Computed values

TlMnTiCl$_6$ [Cc, monoclinic]; r²SCAN+U+rVV10; average spin moment m$_s$ per Mn site including the moments it induces: 5 Bohr magnetons; average spin moment m$_s$ per Ti site including the moments it induces: 1 Bohr magnetons